crystal & symmetry & functional & remark & highest-frequency Γ mode without LO–TO splitting [1/cm] \\
\hline
Y₂ZnGeO₆ & #148 & r2SCAN & without LO-TO splitting & 718 \\